First-principles data

m-hafnium(IV) oxide, Sc replacing Hf, charge +1, spin 1, about C1 symmetry, nucleus: Sc with 7 O at 2.11 to 2.21 Å, part of the defect, 2.16 Å from the atom with the most spin by DD-PBE0 on HSE06 geometries (remark: not checked against measurements; a lower, rearranged state exists) => eQV_zz/h at the ⁴⁵Sc nucleus 9.27 MHz
Cu substituted for Mo at the coincidence heterointerface between (110)-oriented tetragonal MoSi₂ and (0001)-oriented β-Si₃N₄, area per solute 0.53 nm², supercell with 3:1 surface cells, rotation angle 29.9°, in-plane strains in Si₃N₄ of 3.1% and 2.8% by r²SCAN (remark: not checked against measurements; an idealized interface, with no sites tried inside the Si3N4; the fracture surfaces are metastable; includes a transfer of charge that parted faces wouldn't have) => FS segregation energy on the Si₃N₄ side of the fracture with respect to substitutional solute in bulk MoSi₂ (negative favors segregation) -1.43 eV
clean Rh(111), band of the symmetric Rh-N stretch of NH bonded to N and two Rh (mixed with the skeletal bend at NH bonded to N and two Rh; skeletal bend at Rh bonded to N and 9 Rh; one mode per cell) at the reacting site after the step N2H4 → NHNH2* + H* (N2H4 dissociates at a bond to H), cell covering 1.0 square nanometres by rev-vdW-DF2 (remark: not checked against measurements; the product may have lower forms) => integrated IR absorption intensity per cell, polarised along the surface normal 0.3 km/mol
reactant adduct in the vapor-phase protolysis step MoBr₄ + CH₃OH → Mo(CH₃O)Br₃ + HBr, triplet state by ωB97M-V//ωB97X-D3(BJ) (remark: not checked against measurements) => H(298 K) − ΣH(free reactants, 298 K) -73.2 kJ/mol
wurtzite AlN with Zr on 6.25% of the cation sites and compensating vacancies on 2.08% of the cation sites, (0001) film at 0% biaxial strain, one quasi-random Al44Zr3N48 cell, lowest unconstrained path found for polarization reversal in 48 formula units by HSE06 on r2SCAN+rVV10 geometries => calculated E_gap (at the transition state) 3.4 eV
InAl3As4 in P-43m, interstitial K, an ordered alloy by HSE06 (remark: this charge state isn't settled) => K–As nearest-neighbour bond length for charge -1 2.81 Å
a-SiO₂ (4.1 OH/nm²), reaction (O)2SiH(NMe2)* + H2O → (O)2SiH(OH)* + HNMe2 (co-reactant's ligand exchange; following O-H* + SiH(NMe2)3 → O-SiH(NMe2)2* + HNMe2 and then O-H* + O-SiH(NMe2)2* → (O)2SiH(NMe2)* + HNMe2; the grafted Si is bonded to two O of the surface), calculated in a cell of 1.45 square nanometers by HSE06-D3(BJ)//r2SCAN+rVV10 (remark: not checked against measurements; one patch of a glass that a learned potential made) => E(pre-reaction complex) − E(surface) − E(gas-phase reactant) -0.52 eV, ΔE from infinitely separated reactants to infinitely separated products -0.28 eV, reaction energy at the best site found, after byproduct desorption and relative to the separated reactants -0.36 eV, energy of reaction with all products still adsorbed, relative to the isolated reactants -1.00 eV, E_des of the gas-phase product 0.72 eV
clean Ir(111), Si atom (in a molecule with no bond to the surface; bonded to 3 Cl and Si; one of 2 alike) of intact adsorbed Si2Cl6, θ = 0.98 nm⁻² by r2SCAN ΔSCF on r2SCAN+rVV10 geometries (remark: its lab check passed, but had no case like this; at best metastable, as a reacted form is lower; a charge-transfer final state, so the main line may lie higher) => Si 2p3/2 binding energy (referenced to the Fermi level, calibrated to one measured line) 102.67 eV
Ge (germanium) in Fd3̄m, brittle cleavage along a (111) sheet of Sn solutes occupying Ge lattice sites, Sn areal density 1.79 nm⁻², i.e. 1 per 4 in-plane primitive cells, uncharged cell, interlayer spacing 2.46 Å at the cut by PBEsol on rescaled r2SCAN geometries (remark: not checked against measurements; less certain, as the guest may lift the face's reconstruction) => E_seg per Sn atom (bulk → relaxed cleavage surface, negative values weaken cohesion) -0.38 eV, relative shift of the relaxed separation work from the pure-crystal value -5.2 %, relaxed work of separation W_sep (both surfaces combined) 2.02 J/m²
a-In–Ga–Zn–O with cation ratio In:Ga:Zn = 2:3:1, O atom (bonded to 1 In and 3 Ga; to 1 In and 2 Ga without the defect; 3.53 Å from the defect) at an O vacancy holding two H (charge +2; as one H on metal and a hydroxyl; the missing O was bonded to 1 In and 2 Ga; nearest metals Ga at 1.9 Å, In at 1.9 Å, Ga at 3.1 Å, Ga at 3.2 Å and Ga at 3.6 Å) by r²SCAN (remark: such values missed their lab check; a learned potential made the glass; includes a lasting rearrangement of the glass) => ¹⁷O C_Q -2.48 MHz, electric-field-gradient (EFG) asymmetry η 0.84
GaSb (F-43m) with O on 1.56% of the Sb sites (2.7×10²⁰ cm⁻³), periodic array of neutral dopants, at the undoped r2SCAN+rVV10 lattice, site symmetry 3m, no spin-orbit coupling by LAK on r2SCAN geometries (remark: not checked against measurements; another form is close in energy, and other methods may prefer it; the conduction band edge is ill-defined) => dopant-induced shift of the lowest CBM sublevel -0.889 eV, spectral weight of the lowest CBM-derived level 18 %, ΔE of the second-lowest split CBM level (doped minus undoped) 0.048 eV, spectral weight of the second-lowest sublevel of the split CBM 56 %, energy shift due to doping of the third-lowest-lying level of the split conduction band bottom 0.101 eV, share of spectral weight in the third-lowest sublevel of the split CBM 7 %
bare β-Ga2O3(010), etch step *Ga + *OH + HF(g) → *Ga-F + H2O(g) (HF turning OH into H2O; once the site has reacted with 1 HF), 1.37 nm² cell by RPBE//r2SCAN+rVV10 (remark: not checked against measurements; includes a rearrangement after desorption; the surface is metastable, as it has a lower form) => desorption energy E_des of the volatile product 0.97 eV
a-In–Ga–Zn–O with cation ratio In:Ga:Zn = 3:2:1, O atom (bonded to 2 In, 1 Ga and 1 Zn at 1.91 to 2.32 Å), defect-free, melt-quenched sample 6 by r2SCAN with semicore states (remark: such values missed their lab check; a learned potential made the glass; the sign means little, as η is near 1) => ¹⁷O C_Q 2.51 MHz
GaN (gallium mononitride), Ir interstitial, charge 0, spin 1/2, about Cs symmetry, nucleus: Ga with 4 N at 1.95 to 1.99 Å and 1 Ir at 2.58 Å, 2.58 Å from the atom with the most spin, mean of 2 alike by r2SCAN on HSE06 geometries => ⁶⁹Ga quadrupolar coupling constant CQ 12.1 MHz, N↑ − N↓ in the atom's Voronoi cell -0.001 electrons
NH₃* + F* → NH₂* + HF* on the Si-terminated (021) surface of ZrSi₂, indexed with axes c < a < b by r2SCAN+rVV10//rev-vdW-DF2 (remark: the same calculation in rev-vdW-DF2 missed its lab check) => Ea relative to separately adsorbed reactants 1.04 eV
heavily doped Ge (Fd-3m) with Mg substituting for 1.56% of the host atoms (6.8×10²⁰ cm⁻³), neutral dopants arranged periodically, fixed undoped r2SCAN cell, without spin-orbit interaction, Ec evaluated at L by LAK on r2SCAN geometries (remark: not checked against measurements) => depth of the Fermi level below the VBM (pristine host, same hole density, compensating jellium) 0.483 eV